Ta$_3$W$_2$C$_5$ (I4/mmm), (001) biaxial strain, ε = +0.8% / PET-OMAD-S (machine-learned potential) / energy difference ΔE with respect to the unstrained lattice: 2.962 meV atom⁻¹ / mean in-plane stress σ$_∥$ (positive = tensile): 5.462 GPa
SiC (I-4m2), (001) plane strained biaxially by +2%, remaining dimensions unchanged / PET-OMAD-S (machine-learned potential) / energy difference ΔE with respect to the unstrained lattice: 8.646 meV atom⁻¹ / mean in-plane stress σ$_∥$ (positive = tensile): 6.223 GPa
Fe$_2$Si$_3$ (P-4c2), (001) biaxial strain, ε = +2.25% / PET-OMAD-S (machine-learned potential) / energy difference ΔE with respect to the unstrained lattice: 14.27 meV atom⁻¹ / mean in-plane stress σ$_∥$ (positive = tensile): 8.388 GPa
ordered InSe$_{0.5}$S$_{0.5}$, 2D form, biaxially strained in plane by -1.5% / CHGNet 0.3.0 (machine-learned potential) / energy difference ΔE with respect to the unstrained lattice: 1.552 meV atom⁻¹ / average in-plane stress (tensile positive): -0.464 N/m
Mg$_2$CdZnO$_4$ (P4/mmm), +1% strain applied along the [110] axis / DFT (PBE) / energy difference ΔE with respect to the unstrained lattice: 0.623 meV atom⁻¹ / tension-positive uniaxial stress: 1.937 GPa
ordered Mg$_{0.25}$Zn$_{0.75}$O (Cm), (100) biaxial strain, ε = -2.4% / DFT-LDA (remark: doubtful: it includes the strain energy of another functional's geometry) / energy difference ΔE with respect to the unstrained lattice: 1.517 meV atom⁻¹
ScIn$_3$O$_6$ (R3), +2% strain applied along the [11-20] axis / MACE-MPA-0 (machine-learned potential) / energy difference ΔE with respect to the unstrained lattice: 2.936 meV atom⁻¹ / tension-positive uniaxial stress: 3.712 GPa
La2ScAlO6 (I4/m), +1% uniaxial strain along [100] / MACE-MPA-0+D3(BJ) (machine-learned potential) / energy difference ΔE with respect to the unstrained lattice: 0.875 meV atom⁻¹ / tension-positive uniaxial stress: 2.323 GPa
ordered Mg$_{0.5}$Zn$_{0.5}$O (P4/mmm), +3% strain along [110], no Poisson relaxation / rigid-ion Morse (force field) / energy difference ΔE with respect to the unstrained lattice: 6.886 meV atom⁻¹ / tension-positive uniaxial stress: 7.353 GPa
In2AlSbAs2 (I-4m2), -2% biaxial strain in the (001) plane / DFT (PBE) / energy difference ΔE with respect to the unstrained lattice: 5.549 meV atom⁻¹ / mean in-plane stress σ$_∥$ (positive = tensile): -1.537 GPa
corundum-type In2O3 (R-3c), +3.6% biaxial strain in the (0001) plane / DFT (PBE) / energy difference ΔE with respect to the unstrained lattice: 29.04 meV atom⁻¹ / mean in-plane stress σ$_∥$ (positive = tensile): 9.691 GPa
Pb4S2SeTe (R3m), -2% biaxial strain in the (0001) plane / DFT (PBE) / energy difference ΔE with respect to the unstrained lattice: 5.529 meV atom⁻¹ / mean in-plane stress σ$_∥$ (positive = tensile): -1.492 GPa